Simulation summary

With r2SCAN, we obtain for a neutral Fe vacancy in PrFeGe3 (space group I4mm) (Fe-rich) a formation energy before relaxation of 1.12 eV and a net magnetic moment change without the 4f contribution of -1.4 μ_B.

With r2SCAN, we obtain for a neutral lithium vacancy defect in LiMg2Tl (space group Fm-3m) (Li-rich) a formation energy before relaxation of 0.13 eV.